HSE06 hybrid DFT predicts that a Gd substitutional on Al in Al₇BN₈ (Cm) (ordered compound, not a random alloy, Wyckoff site 4b, 4 × N at d_avg = 1.90 Å) (remark: this charge state isn't settled) has a distance between Gd and its nearest neighbor N in the +4 charge state of 2.15 Å, a Gd off-site displacement, q = +4 of 0.98 Å, a distance between Gd and its nearest neighbor N in the +3 charge state of 2.15 Å and a Gd off-site displacement, q = +3 of 0.93 Å.